First-principles data

Crystal & Space group & Case & Method & Surface energy σ [J/m²] \\
\hline
orthorhombic InSn4Sr & Immm & (103) facet & DFT (r2SCAN) & 0.4 \\
rhombohedral ErKO2 & R-3m & (10-17) facet & DFT (r2SCAN) & 0.8 \\